{"formula": "W2C", "sg": "P-31m", "case": "vacancy-mediated migration of Fe, at a W lattice site with a paired W vacancy, rich limits bounded by the pure elements or by spontaneously forming vacancies, no competing compounds included", "xc": "optB86b-vdW on r2SCAN geometries", "remark": "the same calculation in r2SCAN missed its lab check; diffusion in real samples may be far faster", "Ea for diffusion, equilibrium cv, W-rich [eV]": 4.06, "Ea for diffusion, equilibrium cv, C-rich [eV]": 3.98}
{"formula": "F-terminated amorphous Al2O3 (7.2 F nm⁻²)", "case": "F atom (bonded to C; F-C 1.30 Å; one of 4 alike) of intact adsorbed hexafluorobutadiene, coverage 0.90 × 10¹⁴ cm⁻²", "xc": "PBEsol ΔSCF on r2SCAN+rVV10 geometries", "remark": "not checked against measurements; one small patch, and a learned potential made the glass; the surface is metastable, as it has a lower form", "F 1s binding energy shift with respect to the F–C (1.31 Å) F of the free C4F6 molecule [eV]": -0.02}
{"formula": "hydroxylated monoclinic HfO2(001), with 7.6 bridging OH per nm², then modified (added HF: 0.9 per nm²)", "case": "recoil ejection of F from the surface, outward normal impulse on the fluorine atom, bound to 1 surface hafnium atom and recessed 0.08 Å from the highest atom, recoil energy 8.409 eV, one trajectory in a 1.06 nm² cell at 0 K", "xc": "r2SCAN molecular dynamics", "remark": "the fragment may still share charge with the slab where its flight was stopped", "displacement of F along the outward surface normal after 50.67 fs [Å]": 3.55}
{"formula": "fourth transition state in the aqueous cleavage of the Si-Si bond of SiHF-Si on an edge of a ten-atom cage cut from silicon and capped with H, as on a (100) face (a cluster model of silicon) by NH2O⁻", "case": "3 further explicit waters, etchant at 1 mol/L, associative path; at this point: H transfer", "xc": "B3LYP-D4/C-PCM", "Si–Si distance to the leaving group [Å]": 4.428, "imag. freq. (abs. value) [1/cm]": 1073}